Calculated properties

formula & system & method & remark & Zn 1s binding energy shift without final-state effects, relative to the Zn average in the defect-free film [eV] & Zn 1s binding energy shift in the initial-state approximation, relative to the same atom without the defect [eV] \\
\hline
underdense amorphous InGaZnO$_{4}$ of density 4.75 g/cm³ & Zn atom (bonded to 4 O; 3.76 Å from the defect) at an O vacancy (charge 0; the missing O was bonded to 2 In and 1 Ga; nearest metals Ga at 1.4 Å, In at 1.7 Å, In at 2.3 Å, Ga at 3.3 Å and Zn at 3.8 Å) & r2SCAN meta-GGA & not checked against measurements; a learned potential made the glass; with the core hole its sign may differ & 0.56 & 0.15 \\